Computed values

1. SiCH3* + H* → CH4* + Si* step on the Si-terminated (110) facet of Mo3Si: optB88-vdW//rev-vdW-DF2 (remark: the same calculation in rev-vdW-DF2 missed its lab check) activation barrier from the separately adsorbed reactants 1.83 eV
2. corundum-type Ga2O3, copper interstitial defect (Cu(i)): r2SCAN with HSE06 band edges (remark: a lower state may be missing; less sure for a partly filled d or f shell; the host's gap may be too narrow) transition level above valence band (+2/+1) 2.75 eV, transition level below conduction band (+2/+1) 1.89 eV
3. Br2 adsorbed on TiN(111) with a full monolayer of NH at the next N lattice sites, coverage 1.08 per nm², reacted: split into Br (on Ti) and Br (unbound), 1 Br-Br bond opened: RPBE (remark: an idealized termination) shortest bond from adsorbate Br to surface Ti 2.39 Å
4. a-InGaZnO (In:Ga:Zn = 2:3:1), O atom (neighbours Ga at 1.83 Å (which has 5 O), Ga at 1.93 Å (5 O), In at 2.15 Å (5 O); 1.93 Å from the defect) at an O vacancy holding one H (charge -1; as H on metal; the missing O was bonded to 1 In and 2 Ga; nearest metals Ga at 1.6 Å, Ga at 2.2 Å, In at 2.5 Å, Ga at 2.7 Å and Ga at 3.5 Å): r2SCAN ΔSCF (remark: not checked against measurements; a learned potential made the glass; it may ionize in a larger cell; metals trap two of the electrons, and in HSE06 such forms are almost never as stable as charge +1; without the cell's charged background, about 0.2 eV higher per unit of positive charge) core-level O 1s binding-energy shift (relative to its element's mean in the defect-free film) -0.68 eV
5. bare Pnma-NiSi(010) (shortest cell edge along b), Si atom (bonded to 4 Br) of intact adsorbed SiBr4, adsorption density 0.89 nm⁻²: PBEsol ΔSCF on r2SCAN+rVV10 geometries (remark: its lab check passed, but had no case like this; the thin slab distorts; the surface is metastable, as it has a lower form; at best metastable, as a reacted form is lower) core-level Si 2p3/2 binding energy (from the Fermi level, calibrated to one measured line) 102.53 eV, core-level Si 2p3/2 binding-energy shift (relative to the substrate's own line) 2.77 eV
6. amorphous Ta2O5 with 4.7 OH/nm², HfCl4 adsorbed on a full inhibitor layer of acetic acid (bound by AcOH + OH* → C2H3O2* + H2O; 3.9 per nm²), surface cell area 1.27 nm²: r2SCAN+rVV10 (remark: not checked against measurements; one patch of a glass that a learned potential made; the slab has a lower form) molecular adsorption energy (negative if bound) -1.78 eV
7. cyclo-CH2CHCHCHCHCH adsorbed on Cu(111): r2SCAN+rVV10//rev-vdW-DF2 (remark: the same calculation in rev-vdW-DF2 missed its lab check) formation energy (against CH4(g) and H2(g)) 6.54 eV
8. aqueous [GaCl4]⁻, tetrahedral, singlet: ωB97M-V/SMD//B3LYP-D4 with 12 explicit outer waters total intrinsic atomic orbital charge on the outer waters -0.14 e
9. BaPtSb in P-6m2: r2SCAN + Boltzmann transport with electron-phonon scattering (remark: this method missed its lab check; without dispersion, so weakly bound layers or chains may lie too far apart) phonon-limited resistivity at 295 K (along a) 29.9 μΩ cm, phonon-limited resistivity at 295 K (along c) 353 μΩ cm, phonon-limited resistivity at 295 K (from the conductivity's mean over directions) 43.0 μΩ cm, electron mean free path at 295 K, as ρλ over the phonon-limited resistivity 3.61 nm
10. CuAl2 in No. 140: PBEsol on rescaled r2SCAN geometries (remark: not checked against measurements) bulk ballistic conductance per area at 300 K (along [100]) 0.954 ×10¹⁵ S/m²
11. SiO2 (amorphous, low density), reaction Si-O + H2O → Si-OH + H-O of one molecule with one Si-O bond, one representative site, d(Si–O) = 1.63 Å, ∠Si–O–Si = 127°, attacked Si bound to 4 O, leaving O to 2 Si: r2SCAN+rVV10 (remark: this method missed its lab check on reaction energies; the glass is a bond-switching model; other bonds change too) free energy of reaction (each gas at 1 bar, 25 °C) 0.92 eV, free energy of reaction (each gas at 1 bar, 400 °C) 1.55 eV, free energy of reaction (each gas at 1 bar, 900 °C) 2.35 eV
12. 4H-SiC in No. 186, ruthenium on the silicon site (RuSi), site 2b, first coordination shell 4 × C, average site–C distance 1.89 Å: r2SCAN with HSE06 band edges (remark: less sure for a partly filled d or f shell; a charge may not be stable; the host's gap may be too narrow) transition level above valence band (+2/+1) 0.29 eV, transition level below conduction band (+2/+1) 2.85 eV
13. Si in No. 227, Al interstitial at the interstitial-type Frank partial dislocation, Burgers vector 1/3⟨111⟩, line along ⟨110⟩, fault plane (111), core structure: 5/7 ring, with every atom fourfold, one defect per 15.4 Å of line: r2SCAN distance from Al to its nearest atom (in the bulk, charge +1) 2.48 Å, Löwdin charge of Al (in the bulk, charge +1) 0.24 e
14. gaseous AgI, name: silver monoiodide: CCSD(T)//ωB97X-D3(BJ) (remark: not checked against measurements; includes a large, rough spin-orbit shift) adiabatic ionization energy 8.61 eV
15. amorphous In-Ga-Zn oxide (In:Ga:Zn = 4:2:3), O atom (bonded to 1 In, 1 Ga and 1 Zn at 1.95 to 2.10 Å), defect-free, quenched sample 2: r2SCAN (remark: such values missed their lab check; a learned potential made the glass) quadrupole coupling C_Q of ¹⁷O 5.18 MHz, field-gradient asymmetry η 0.67
16. gas-phase ligand exchange WH2Cp2 + Al(CH3)3 → WH(CH3)Cp2 + AlH(CH3)2: transition-state theory with Eckart tunneling on PBE0-D3(BJ)//ωB97X-D3(BJ) (remark: not checked against measurements) log10 of the rate constant in cm³ molecule⁻¹ s⁻¹ (100 °C, high-pressure limit) -36.5, log10 of the rate constant in cm³ molecule⁻¹ s⁻¹ (200 °C, high-pressure limit) -32.1, log10 of the rate constant in cm³ molecule⁻¹ s⁻¹ (300 °C, high-pressure limit) -29.2, log10 of the rate constant in cm³ molecule⁻¹ s⁻¹ (400 °C, high-pressure limit) -27.1
17. In-Zn-O in the amorphous phase (In:Zn at. ratio 1:1), Zn atom (with a share of the trapped electrons; neighbours O at 1.96, 2.07 and 2.09 Å; nearest metal In at 2.61 Å; 3.09 Å from the defect) at interstitial H (charge -1; as a hydroxyl; nearest metals In at 2.7 Å, In at 2.7 Å, In at 2.9 Å, In at 3.1 Å and Zn at 3.1 Å): HSE06 ΔSCF on r2SCAN geometries (remark: not checked against measurements; a learned potential made the glass; it may ionize in a larger cell; metals trap two of the electrons, and in HSE06 such forms are almost never as stable as charge +1; includes a lasting rearrangement of the glass; without the cell's charged background, about 0.2 eV higher per unit of positive charge) core-level Zn 2p binding-energy shift (relative to its element's mean in the defect-free film) 0.09 eV
18. gas-phase reaction Cu(acac)(N2) → Cu(acac) + N2, acac: acetylacetonato: ωB97M-V//PBE0-D3(BJ) (remark: this method missed its lab check) bond dissociation enthalpy at 298 K 61.1 kJ/mol, Gibbs energy of reaction at 298 K and 1 bar 21 kJ/mol, Gibbs energy of reaction at 500 K and 1 bar -8 kJ/mol, Gibbs energy of reaction at 700 K and 1 bar -36 kJ/mol
19. the gas-phase dissociation CoCl2(AsH3) → CoCl2 + AsH3: PBE0-D3(BJ)//ωB97X-D3(BJ) (remark: not checked against measurements) bond dissociation energy at 0 K 0.60 eV
20. a-InGaZnO (In:Ga:Zn = 2:2:1), Zn atom (bonded to 5 O; 3.73 Å from the defect) at interstitial H (charge -1; as H on metal; nearest metals Ga at 1.7 Å, Zn at 1.7 Å, In at 3.0 Å, Ga at 3.0 Å and In at 3.2 Å): LAK on r2SCAN geometries (remark: such values missed their lab check; a learned potential made the glass; usually not the lowest form at this charge; includes a lasting rearrangement of the glass) quadrupole coupling C_Q of ⁶⁷Zn 30.9 MHz
21. amorphous Si3N4 with 4.3 NH2 and 4.3 NH per 100 Å² of surface, reaction [C5H7O2]* + HfCpCl3 → Cl* + [C5H7O2]Hf(C5H5)Cl2 (HfCpCl3 = trichloro(cyclopentadienyl)hafnium) at a full inhibitor layer of acetylacetone (enol) (bound by Hacac + NH2* → C5H7O2* + NH3; 3.4 per nm²), surface cell area 1.16 nm²: optB88-vdW//r2SCAN+rVV10 (remark: not checked against measurements; from a constrained structure, not a true saddle; its edge-sharing tetrahedra may be unusually reactive; one patch of a glass that a learned potential made; the slab has a lower form) transition-state energy (relative to the separated reactants) 3.16 eV, activation barrier (from the adsorbed state) 4.39 eV
22. amorphous TiO2 with 4.1 OH/nm², reaction O-H* + MoO2Cl2 → O-MoO2Cl* + HCl at a full inhibitor layer of aniline (bound by aniline + OH* → C6H6N* + H2O; 2.7 per nm²), 1.46 nm² surface unit cell, gas-phase pressure of 10 Pa: transition-state theory on optB88-vdW//r2SCAN+rVV10 (remark: not checked against measurements; one patch of a glass that a learned potential made; with estimated vibrations) Arrhenius activation energy of the reaction from the adsorbed state (400 °C) 0.48 eV, log10 of the rate constant of the reaction from the adsorbed state in s⁻¹ (400 °C) 9.7, log10 of the reverse rate constant in s⁻¹ (400 °C) 12.1, Arrhenius activation energy of desorption of the gaseous product (400 °C) 0.48 eV, log10 of the rate constant of desorption of the gaseous product in s⁻¹ (400 °C) 11.4, log10 of the reaction probability per collision (400 °C) 0.0
23. gas-phase reaction SeH(CF3) → SeH + CF3: a collision-limit estimate on ωB97M-V//PBE0-D3(BJ) (remark: not checked against measurements) log10 of an upper bound on the high-pressure rate constant in s⁻¹ (200 °C) -12.1, log10 of an upper bound on the high-pressure rate constant in s⁻¹ (300 °C) -7.0, log10 of an upper bound on the high-pressure rate constant in s⁻¹ (400 °C) -3.4
24. amorphous Al2O3 with 7.2 OH/nm², Mo(CO)6 adsorbed on a full inhibitor layer of ethanol (bound by EtOH + OH* → C2H5O* + H2O; 5.4 per nm²), less one molecule per cell,, surface cell area 1.11 nm²: transition-state theory on ωB97M-V//r2SCAN+rVV10 (remark: not checked against measurements; one patch of a glass that a learned potential made; the slab has a lower form; with estimated vibrations) Arrhenius activation energy of molecular desorption (250 °C) 0.69 eV, log10 of the rate constant of molecular desorption in s⁻¹ (150 °C) 9.0, log10 of the rate constant of molecular desorption in s⁻¹ (250 °C) 10.6, log10 of the rate constant of molecular desorption in s⁻¹ (350 °C) 11.6
25. gaseous HNO3⁺, doublet, in loosely held pieces, cation of: nitric acid: ωB97X-D3(BJ) Hirshfeld charge on the N atom 0.51 e, Hirshfeld spin population on the N atom 0.00
26. the aqueous oxidation of the Si-H bond of Si-H at a corner of a ten-atom cage cut from silicon and capped with H, as on a (111) face (a cluster model of silicon) by HO2⁻, 3 further explicit waters, etchant at 1 mol/L, multistep oxidation: ωB97M-V/SMD//B3LYP-D4 (remark: this method missed its lab check) Gibbs energy of the reactant complex relative to the separated reactants (25 °C) 16.5 kJ/mol, Gibbs energy of the first transition state relative to the separated reactants (Si-O forms, 25 °C) 27.5 kJ/mol, Gibbs energy of the intermediate relative to the separated reactants (adduct, 25 °C) 16.1 kJ/mol, Gibbs energy of the product complex relative to the separated reactants (25 °C) -409.5 kJ/mol
27. formation of [Ge(C2H3O2)(C2H4O2)(OH)3] and H2O from [Ge(C2H3O2)(OH)3(H2O)] and C2H4O2 in aqueous solution, ligand, in any protonation state: acetate: PBE0-D3(BJ)/SMD//B3LYP-D4 with no outer waters (remark: not checked against measurements, and ωB97M-V/SMD's mean absolute error on binding constants is 8.1 log units) log10 of the equilibrium constant at 25 °C 0.5
28. O-vacancy defect near the interface between Al2O3 and Ge(001), 0.4 Å into the amorphous Al2O3 from interface 1, the upper (001) face of Ge against Al2O3, total charge 0, reaction: among the atoms of the O vacancy + H2, a step that breaks Ge-H, Ge-H and Al-O and forms Ge-H, Ge-H, Ge-O, O-Al, Al-O and Al-H: HSE06 (remark: one path at one site in one model; a more direct path may be much lower; not checked against measurements) forward barrier 1.33 eV, reverse barrier 0.77 eV
29. boron replacing aluminum paired with oxygen replacing nitrogen at the 180-degree domain wall on (11-20) in wurtzite AlN, inversion boundary with armchair geometry, translated as a flat plane, one defect of charge +1 per 107 Å² of boundary, on sites (0.333, 0.667, 0) and (-0.333, 0.333, 0) of the nonpolar prototype cell: LDA on r2SCAN+rVV10 geometries (remark: not checked against measurements) barrier for the same area of wall without the defect 1.946 eV
30. *SiH3CH3 → *CH3 + *SiH3 on the Si-terminated (112) facet of tetragonal-phase WSi2: optB88-vdW//rev-vdW-DF2 (remark: the same calculation in rev-vdW-DF2 missed its lab check) activation barrier from the adsorbed reactant 1.32 eV, energy of the transition state relative to the gas-phase reactant 0.95 eV
31. low-density a-InGaZnO4 (ρ = 5.53 g/cm³), O atom (bonded to 1 In, 1 Ga and 2 Zn; 2.50 Å from the defect) at interstitial H (charge -1; as H on metal; nearest metals Ga at 1.6 Å, In at 2.5 Å, In at 2.5 Å, Zn at 2.6 Å and Ga at 2.6 Å): r2SCAN (remark: not checked against measurements; a learned potential made the glass; usually not the lowest form at this charge; without the cell's charged background, about 0.2 eV higher per unit of positive charge; with the core hole its sign may differ) initial-state O 1s binding-energy shift (relative to its element's mean in the defect-free film) 0.14 eV, initial-state O 1s binding-energy shift (relative to the same atom without the defect) -0.40 eV
32. a-InGaZnO (In:Ga:Zn = 1:4:1), Zn atom (neighbours O at 1.95, 1.97, 2.05 and 2.09 Å; nearest metal Ga at 3.21 Å; 3.27 Å from the defect) at an O vacancy (charge +1; the missing O was bonded to 3 Ga; nearest metals Ga at 1.8 Å, Ga at 2.4 Å, Ga at 2.8 Å, Ga at 2.9 Å and Ga at 3.1 Å): LAK on r2SCAN geometries (remark: a learned potential made the glass; this form is never the stable one in HSE06) net s spin on the atom (in its PAW sphere) 0.000 electrons, net p spin on the atom (in its PAW sphere) 0.000 electrons, net d spin on the atom (in its PAW sphere) 0.005 electrons